First-principles data

bare monoclinic ZrO2(-111), Cl atom (in Cl5W; bonded to W; Cl-W 2.31 Å) of reacted WCl6 (split into Cl5W (on O and Zr) and Cl (on Zr)), coverage 0.75 per nm² by r2SCAN ΔSCF on r2SCAN+rVV10 geometries (remark: not checked against measurements; other products may be lower) → initial-state term of ΔE$_B$(Cl 2p3/2) relative to Cl attached to W in WCl$_6$ gas -0.45 eV
La$_2$O$_3$(0001) (hexagonal, hydroxylated, 10.0 OH/nm²), Cl atom (in CH3AlCl; bonded to Al, and to La of the surface; accepting 2 H bonds from O) of the adsorbed product of the step O-H* + AlMe2Cl → O-AlMeCl* + CH4, adsorbate coverage of 0.83 per nm² by r2SCAN ΔSCF on r2SCAN+rVV10 geometries (remark: not checked against measurements; one of several forms of this termination; the surface is metastable, as it has a lower form; the product may have lower forms) → initial-state part of the Cl 2p3/2 shift (relative to Cl bonded to Al in gaseous AlMe2Cl) -1.13 eV
Si(100)-(2×1), with one OH and one H on each dimer, and every OH on the same side of the row, Cl atom (bonded to Sn; Cl-Sn 2.34 Å) of intact adsorbed SnCl4, coverage 0.85 per nm² by r2SCAN ΔSCF on r2SCAN+rVV10 geometries (remark: not checked against measurements; the surface is metastable, as it has a lower form; at best metastable, as a reacted form is lower) → initial-state term of ΔE$_B$(Cl 2p3/2) relative to Cl attached to Sn in SnCl$_4$ gas -1.49 eV
bare CoSi2(111), ending in a Si-Co-Si trilayer, Cl atom (in Cl5W; bonded to W; Cl-W 2.37 Å) of reacted WCl6 (split into Cl5W (on Co and Si) and Cl (on Si)), coverage 0.91 per nm² by r2SCAN ΔSCF on r2SCAN+rVV10 geometries (remark: not checked against measurements; other products may be lower) → Cl 2p3/2 BE shift, initial-state part (adsorbate-free surface WF added, reference: Cl bonded to W in gas-phase WCl$_6$) -1.20 eV
AlN(0001) with 0.75 ML NH$_2$ and 0.25 ML NH$_3$ together capping every top Al atom, Cl atom (in ClF, which has no bond to the surface; bonded to F; accepting 2 H bonds from N) of reacted ClF3 (split into ClF2 (with no bond to the surface) and F (on H)), adsorbate coverage of 1.00 per nm² by r2SCAN ΔSCF on r2SCAN+rVV10 geometries (remark: not checked against measurements; the slab has an unscreened polarization field; other products may be lower) → initial-state term of ΔE$_B$(Cl 2p3/2) relative to Cl attached to 3 F in ClF$_3$ gas -6.73 eV